CH$_{3}$CHI(ad) on a Ru(0001) slab preloaded with 1.9 C5H4Et groups per nm², 1.59 nm² cell; RPBE//rev-vdW-DF2 (remark: the same calculation in rev-vdW-DF2 missed its lab check on clean surfaces; the clean surface's cell may differ in width); shift in adsorption energy vs. the clean surface (positive if weaker) 0.31 eV
Mo(CO)2 adsorbed on Mo(321) precovered with 10.8 N per nm², 1.11 nm² cell; rev-vdW-DF2 (remark: this method missed its lab check on clean surfaces; the surface itself rearranges; the layer rearranges into a higher form than its reference, and a lower one may exist; the layer has a lower arrangement that the search missed; the search may have missed a lower arrangement of the layer; the clean surface was searched harder than the layer); shift in adsorption energy vs. the clean surface (positive if weaker) 1.35 eV